SnSi4C3Ge2 [Cm, monoclinic], B_Si center (site 4 of 4), 1 in 12 by PET-OMAD-S (machine-learned potential) => substitutional energy -0.63 eV
TiCoSi [P31m], Bi substituting for Si (next to 3 Co and 6 Ti), 1 in 9 by r²SCAN => substitutional energy 3.13 eV
ScTaPd6 [P4/mmm, tetragonal], Cd_Sc center, 1 in 4 by GGA-PBEsol => substitutional energy 1.46 eV
ordered Ge0.75Si0.25 [R3m, rhombohedral], Bi_Ge center (next to 4 Ge), 1 in 21 by GGA-PBE (remark: doubtful) => substitutional energy 1.19 eV
ordered Ga0.25Al0.75N [Pm, monoclinic], C_N center (site 1 of 4), 1 in 16 by SevenNet-0+D3(BJ) (machine-learned potential) => substitutional energy 3.89 eV
CaF2 [Fm-3m, cubic], Cl_F center, 1 in 16 by optB88-vdW (remark: doubtful: it includes the strain energy of another functional's geometry) => substitutional energy 3.61 eV
ZrWC [P3m1, trigonal], Mo_Zr center, 1 in 9 by GGA-PBE => substitutional energy 0.80 eV
MgZn2O3 [P3m1, trigonal], N_O center (next to 3 Mg and 1 Zn), 1 in 12 by r²SCAN => substitutional energy 5.89 eV
HfMo2 [Fd-3m], Ti substituting for Mo, 1 in 16 by PET-OMat-S (machine-learned potential) => substitutional energy 0.01 eV
ordered Mg0.5Cd0.5S0.5Se0.5 [Pmm2, orthorhombic], N_Se center (site 1 of 3), 1 in 6 by GGA-PBEsol => substitutional energy 2.94 eV
CdZn5O6 [P3m1, trigonal], Cl_O center (site 4 of 6), 1 in 18 by MACE-MPA-0 (machine-learned potential) => substitutional energy 1.77 eV
InBP2 [R3m], S substituting for P (4-fold site), 1 in 14 by DFT-LDA (remark: doubtful: it includes the strain energy of another functional's geometry) => substitutional energy -0.73 eV